First-principles data

Q: What does DFT (PBEsol) give for NaBaSeF [P4/nmm]?
A: The m<sub>e</sub>* is 0.31 mₑ.

Task: estimate the DFT (PBEsol) result for Sr<sub>2</sub>SbSnAs [P2<sub>1</sub>/m].
Answer: E<sub>form</sub> -0.79 eV/atom